DFT results

Formula & Case & Method & Remark & Decadic logarithm of the barrier-crossing rate constant in s⁻¹ from the adsorbed state at 25 °C & Decadic logarithm of the barrier-crossing rate constant in s⁻¹ from the adsorbed state at 250 °C & Decadic logarithm of the barrier-crossing rate constant in s⁻¹ from the adsorbed state at 600 °C \\
\hline
α-cristobalite SiO$_{2}$(101) surface with 4.9 single silanols/nm² & etch step (*CH2)SiF(CH3)2 + HF(g) + NH3(g) → *CH3 + NH3(g) + SiF2(CH3)2(g) (HF breaking the last Si-C back bond, with NH3 as the proton's relay), 1.63 nm² cell & transition-state theory on r²SCAN+rVV10 & this method missed its lab check on barriers; a higher saddle may lie on the way & -15.2 & -3.4 & 2.9 \\